Simulation summary

- Sr4AuGa (P4/mmm), (110) surface, 10.9 Å film: r²SCAN (remark: doubtful: it includes the strain energy of another functional's geometry) specific surface energy 0.50 J/m²
- AlGa2Ni3 (11-20) (P-3m1, No. 164), 8.1 Å film: DFT-LDA (remark: doubtful: it includes the strain energy of another functional's geometry) specific surface energy 1.64 J/m²
- AuAgCa2As2 (11-20) (P-6m2, No. 187), 8.8 Å film: r²SCAN specific surface energy 0.86 J/m²
- GaCo2Nb2Sb (110) (I-42d, No. 122), 6.1 Å film: SevenNet-l3i5+D3(BJ) (machine-learned potential) specific surface energy 2.16 J/m²
- Pd7Ti3 (100) (C2/m, No. 12), 13.7 Å film: r2SCAN+SOC (remark: doubtful: it includes the strain energy of another functional's geometry) specific surface energy 1.99 J/m²
- WNb8 (110) (I4/mmm, No. 139), 20.8 Å film: GGA-PBEsol specific surface energy 2.35 J/m²
- Pd5Pt2Fe2 (001) (C2/m, No. 12), 7.8 Å film: EAM (force field) specific surface energy 2.10 J/m²
- Au8Pd (110) (I4/mmm, No. 139), 6.1 Å film: HSE (remark: doubtful: it includes the strain energy of another functional's geometry) specific surface energy 0.99 J/m²
- Pb3Ca5 (10-11) (P63/mcm, No. 193), 10.4 Å film: GGA-PBEsol specific surface energy 0.63 J/m²
- Ga2Co2Sr (100) (I4/mmm, No. 139), 4.1 Å film: GGA-PBEsol specific surface energy 1.23 J/m²
- ScNa2O6I (11-20) (R-3, No. 148), 8.2 Å film: HSE specific surface energy 1.46 J/m²
- Co4PdAl5 (P4/mmm), (110) surface, 4.0 Å film: GGA-PBEsol specific surface energy 2.35 J/m²
- RuMn4Hf5 (110) (P4/mmm, No. 123), 8.9 Å film: r²SCAN specific surface energy 1.74 J/m²
- SnSc3O (100) (P4/mbm, No. 127), 9.2 Å film: optB86b-vdW (remark: doubtful: it includes the strain energy of another functional's geometry) specific surface energy 1.48 J/m²
- Rh4FeSi2 (10-11) (R-3m, No. 166), 6.9 Å film: vdW-DF-C09 (remark: doubtful: it includes the strain energy of another functional's geometry) specific surface energy 2.51 J/m²
- Fe4RhPd4 (I4/mmm), (110) surface, 11.2 Å film: HSE (remark: doubtful: it includes the strain energy of another functional's geometry) specific surface energy 1.67 J/m²
- ZrIn2Cl6 (001) (C2/m, No. 12), 5.7 Å film: r²SCAN (remark: doubtful: it includes the strain energy of another functional's geometry) specific surface energy 0.04 J/m²
- TaZrC (110) (C2/m, No. 12), 12.1 Å film: r2SCAN+SOC specific surface energy 2.86 J/m²
- Cu3Ag2 (100) (P4/mmm, No. 123), 9.7 Å film: GGA-PBEsol specific surface energy 1.48 J/m²
- CuBa2LiP2 (11-20) (P-6m2, No. 187), 4.3 Å film: HSE specific surface energy 0.55 J/m²
- La6PSb5 (010) (C2/m, No. 12), 13.5 Å film: MACE-MPA-0 (machine-learned potential) specific surface energy 0.86 J/m²
- ZnTi (101) (P4/mmm, No. 123), 18.0 Å film: r2SCAN+rVV10 specific surface energy 2.19 J/m²
- Al2Hf3 (100) (P42/mnm, No. 136), 15.0 Å film: PET-MAD-S 1.6 (machine-learned potential) specific surface energy 2.19 J/m²
- VRuNiGa (I-4m2), (100) surface, 3.8 Å film: MACE-MPA-0 (machine-learned potential) specific surface energy 1.93 J/m²